According to r²SCAN, an In atom (neighbours O at 2.04, 2.09, 2.09 and 2.52 Å; H at 1.75 Å; nearest metal Zn at 3.05 Å; 1.75 Å from the defect) at an O vacancy holding two H (charge 0; as two H on metals; the missing O was bonded to 1 In, 1 Ga and 1 Zn; nearest metals Ga at 2.0 Å, Zn at 2.2 Å, In at 2.2 Å, Ga at 3.0 Å and Zn at 3.7 Å) in amorphous InGaZnO4 with a low mass density of 4.75 g cm⁻³ (remark: such values missed their lab check, which had only other elements; a learned potential made the glass) has a ¹¹⁵In quadrupole coupling C_Q (eQV_zz/h) of -285 MHz and an asymmetry ηQ of the quadrupole coupling tensor of 0.60.